Within SevenNet-0 (machine-learned potential), MgSbO3 (R-3) is found to have a lowest zone-centre optic mode frequency (negative when imaginary) of 106.2 1/cm. Hg3ZnSe2Te2 (Amm2) was studied in DFT-HSE06, where its theoretical bandgap equals 0.25 eV. Within DFT-PBEsol, AgCuAl6 (P4/mmm) is found to have a bulk modulus B of 96 GPa. CsK2AsO4 (I-42m) (at 2.5 GPa) was studied in DFT-r2SCAN (remark: without LO-TO splitting), where its ω_max(Γ) equals 805 1/cm. Within DFT (LDA), Cd6STe5 (C222) is found to have an atomic volume of 31.8 A^3/atom. HgZn3S3Te (R3m) (+1.6% uniaxial strain along [1-100]) was studied in rev-vdW-DF2, where its theoretical bandgap equals 0.00 eV. MgTa2O6 (P4_2/mnm) (-0.8% uniaxial strain along [110]) was studied in MACE-MPA-0+D3(BJ) (machine-learned potential), where its lowest zone-centre optic mode frequency (negative when imaginary) equals 37.71 1/cm. Within HISS, AuCd4 (I4/mmm) is found to have a theoretical bandgap of 0.00 eV. Within PET-MAD-S 1.6 (machine-learned potential), MoSiGe (P3_212) (-0.75% biaxial strain in the (0001) plane) (remark: without LO-TO splitting) is found to have an ω_max(Γ) of 351 1/cm. Within DFT (LDA), SrAu2Cd (R-3m) (on the lattice of SrAu2In) is found to have a N(E) within ~0.2 eV of EF of 0.388 states/eV per atom and an average electron speed at the Fermi level of 8.584 10⁵ m/s. Within DFT-PBEsol, Co2RuSi2 (I4/mmm) (remark: without LO-TO splitting) is found to have an ω_max(Γ) of 531 1/cm. MgZr3 (Pmmn) was studied in DFT (LDA), where its N(E) within ~0.2 eV of EF equals 0.988 states/eV per atom.